DFT results

compound, system, theory, remark, result
bare (100)-oriented copper surface, "surface Cu atom (bonded to H and 8 Cu; level with the adsorbate-free surface's top heavy atom) beside reacted SiH3(NiPr2) (split into C6H16NSi (on Cu) and H (on Cu)), θ = 0.99 nm⁻²", RPBE ΔSCF on r²SCAN+rVV10 geometries, "its lab check passed, but had no case like this; other products may be lower", Cu 2p3/2 core-level binding energy relative to EF (calibrated against one experimental peak) 932.69 eV; copper 2p3/2 core-electron binding energy shift (ΔCEBE) from the same level in the substrate -0.12 eV
clean Cu2O(111), "surface Cu atom (bonded to 2 O; 0.7 Å below the adsorbate-free surface's top heavy atom) beside reacted SiHMe3 (split into C3H9Si (on O) and OH (with O from the slab, with no bond to the surface)), θ = 0.81 nm⁻²", PBEsol ΔSCF on r²SCAN+rVV10 geometries, "its lab check passed, but had no case like this; another termination may be more stable; the surface is metastable, as it has a lower form; includes a rearrangement of the slab; its calibration, in a metal, may not carry over; other products may be lower; less sure for a transition metal in a compound", "EB(Cu 2p3/2) (adsorbate-free surface E_vac = 0, calibrated to one experimental line) 937.71 eV"